NbMoSe3Te (Pmn21)
functional: LDA
remark: doubtful: it includes the strain energy of another functional's geometry
ΔHf: -0.66 eV atom⁻¹

Y5PtS4 (I4/mmm)
functional: SevenNet-l3i5 (machine-learned potential)
ΔHf: -1.82 eV atom⁻¹